Ta$_{2}$NbSi [Ama2]
functional: AM05
enthalpy of formation: -0.37 eV/atom

BeInAlSeS3 [P1]
functional: GGA-PBEsol
enthalpy of formation: -0.85 eV/atom